DFT results

## KAlTe<sub>2</sub> (C2/c)
hybrid DFT (HSE06) results
theoretical band gap: 2.85 eV

## GaGe<sub>2</sub>Te (P-3m1)
hybrid DFT (HSE06) results
theoretical least direct gap: 0.90 eV
theoretical band gap with spin-orbit coupling: 0.75 eV